Calculated properties

1. PtMnS2O8 (space group C2/m, No. 12): HSEsol magnetic moment 0.58 μB per atom
2. Sn2CoCu4S7 (space group C2, No. 5): HSE06 (remark: not the ground state) magnetic moment 0.21 μB per atom